RPBE on r²SCAN geometries gives Si_Ta substitutional defect in amorphous TaC (mean over sites) (remark: not checked against measurements; a learned potential made the glass; some hops differ from the host atom's; only 2 sites gave a value; sites were chosen for an easy hop of the host's atom) a binding energy to a neighbouring Ta vacancy (positive if they attract) of 0.43 eV and an activation energy of the vacancy hop relative to Ta's own (barrier difference less binding) of -1.49 eV. r²SCAN predicts that Si_Ta substitutional defect in amorphous Ta50Si20N30 (mean over sites) (remark: not checked against measurements; a learned potential made the glass; some hops differ from the host atom's; only 2 sites gave a value; sites were chosen for an easy hop of the host's atom) has a binding energy to a neighbouring Ta vacancy (positive if they attract) of 0.20 eV. PBEsol on r²SCAN geometries gives Rh_Ta substitutional defect in amorphous Ta75Si25 (mean over sites) (remark: not checked against measurements; a learned potential made the glass; sites were chosen for an easy hop of the host's atom) a binding energy to a neighbouring Ta vacancy (positive if they attract) of 0.02 eV, a barrier to hop into a neighbouring Ta vacancy of 0.96 eV and an activation energy of the vacancy hop relative to Ta's own (barrier difference less binding) of 0.54 eV. PBEsol on r²SCAN geometries predicts that Ir on Ta's site in amorphous Ta50Si20N30 (mean over sites) (remark: not checked against measurements; a learned potential made the glass; sites were chosen for an easy hop of the host's atom) has a binding energy to a neighbouring Ta vacancy (positive if they attract) of 0.05 eV, a barrier to hop into a neighbouring Ta vacancy of 1.13 eV and an activation energy of the vacancy hop relative to Ta's own (barrier difference less binding) of -0.65 eV.